Calculated properties

We ran hybrid DFT (HSE06) on Sn$_{6}$SiO$_{8}$ in F$\bar{4}$3m and found that its calculated smallest direct gap is 2.566 eV.